Calculations on monoclinic Mo2 Se7 Te1 W2 in Cm, #8 (under biaxial strain of +1.5% in the (100) plane) with GFN1-xTB (tight binding) (remark: doubtful: it relaxed to a cell whose proportions differ from the given one's by over 8%) yield a theoretical band gap of 1.00 eV.
With DFT-PBEsol, we obtain for Pt4AgCuIn2 in P4/mmm (-4.5% uniaxial strain along [110], other dimensions held) a theoretical band gap of 0.00 eV.
With DFT-r2SCAN, we obtain for hexagonal vanadium tungsten nitride (VWN₂) in P-6m2, #187 a theoretical band gap of 0.00 eV.
With HSE06@PBE, we obtain for trigonal cadmium mercury zinc telluride (Cd₂HgZnTe₄) in P3m1, #156 (ordered, space group P3m1, 10% unlike pairs) a theoretical band gap of 0.78 eV.